First-principles data

## Ti8Pt8Si7Sb [F-43m]
PBEsol results
density: 9.22 g/cm³
energy above competing phases: 108 meV/atom
states at Fermi level: 0.33 per eV per atom